Relaxed structures from a DFT study of these cases:
- the sublimation Al2(C12H26N2O2)2(Me)2(s) → Al2(C12H26N2O2)2(Me)2(g) (C12H26N2O2 has SMILES CN(C)CCN(CC(C)(C)[O-])CC(C)(C)[O-]); molecular crystal
- the sublimation 1/2 Al2(C12H26N2O2)2(Me)2(s) → AlC13H29N2O2(g) (C12H26N2O2 has SMILES CN(C)CCN(CC(C)(C)[O-])CC(C)(C)[O-]); molecular crystal
- solid Al2(C12H26N2O2)2(Me)2 (C12H26N2O2 has SMILES CN(C)CCN(CC(C)(C)[O-])CC(C)(C)[O-]); molecular crystal
- gaseous Al2(C12H26N2O2)2(Me)2 (C12H26N2O2 has SMILES CN(C)CCN(CC(C)(C)[O-])CC(C)(C)[O-])
- gaseous AlC13H29N2O2, the monomer of Al2(C12H26N2O2)2(Me)2 (C12H26N2O2 has SMILES CN(C)CCN(CC(C)(C)[O-])CC(C)(C)[O-])

They can include metastable forms, forms that only their symmetry keeps from distorting, and reference structures, such as a clean host or a free molecule. Many lattices were held, and may come from another functional.

A free molecule (1 Al, 13 C, 29 H, 2 N and 2 O atoms), relaxed in rev-vdW-DF2:
47
pbc="F F F"
H 2.462 -2.327 -1.987
H 1.594 -0.76 -2.19
H 3.133 -0.799 -1.312
H 1.876 -2.45 1.658
H 3.318 -1.815 0.825
H 2.574 -3.355 0.266
H -1.816 -2.406 1.535
H -3.24 -1.602 2.229
H -1.743 -1.763 3.196
H -2.061 0.689 3.618
H -3.377 0.908 2.425
H -1.868 1.864 2.293
H -1.117 2.732 0.347
H -1.603 3.49 -1.2
H -0.073 3.954 -0.397
H 1.253 3.521 -2.383
H -0.157 2.988 -3.344
H 1.27 1.92 -3.165
H -0.128 -2.573 0.586
H 0.464 -3.311 -0.929
H -1.765 -2.128 -1.149
H -0.528 -1.57 -2.284
H -2.367 1.076 0.084
H -2.928 -0.599 -0.069
H -1.858 1.174 -2.143
H -0.372 0.363 -2.684
H 2.601 1.627 2.134
H 3.598 0.586 1.123
H 2.802 -0.074 2.575
O -0.238 -0.138 1.82
O 1.083 1.551 -0.57
N 1.499 -1.58 -0.232
C 2.211 -1.361 -1.511
C 2.374 -2.351 0.684
C -2.138 -1.579 2.186
C -2.282 0.879 2.557
C -0.747 3.112 -0.616
C 0.631 2.654 -2.649
C 0.244 -2.349 -0.422
C -1.636 -0.212 1.688
C 0.038 2.032 -1.378
C -0.806 -1.576 -1.219
C -2.052 0.03 0.193
C -0.858 0.829 -1.812
C 2.666 0.606 1.718
N -0.954 -0.192 -0.758
Al 1.022 0.283 0.659
